We ran WC on tetragonal Ga3Al3AuLa (space group #99) (remark: doubtful: it includes the strain energy of another functional's geometry) and found that its energy of mixing from LaAuGa6 and LaAuAl6 in the P4/mmm structure is -29.78 meV/atom.
When tetragonal GaAl5AuLa (space group #99) is calculated with r2SCAN-L (remark: doubtful: it includes the strain energy of another functional's geometry), the energy of mixing from LaAuGa6 and LaAuAl6 in the P4/mmm structure is -44.71 meV/atom.